Calculated properties

At the PBEsol ΔSCF on r2SCAN+rVV10 geometries level, a surface Ru atom (bonded to 9 Ru, and to O and Ru of the adsorbate; level with the adsorbate-free surface's top heavy atom) beside intact adsorbed Ru(acac)3 on clean Ru(0001) surface (coverage = 0.63/nm2) (remark: its lab check passed, but had no case like this; partly dissociated, with a bond stretched by over 18%) shows a Ru 3d5/2 binding energy (referenced to the Fermi level, calibrated to one measured line) of 279.94 eV and a Ru 3d5/2 binding energy shift relative to the substrate peak of -0.05 eV.